r2SCAN on HSE06 geometries gives the Cl_O-Si_Al associate in alpha-Al2O3 (charge -1, spin 1/2, about C1 symmetry, nucleus: O with 3 Al at 1.82 to 1.88 Å and 1 Si at 2.03 Å, 2.03 Å from the atom with the most spin) an e²qQ/h for ¹⁷O of -1.94 MHz and a spin-up minus spin-down electron count in the atom's Voronoi cell of 0.058 electrons.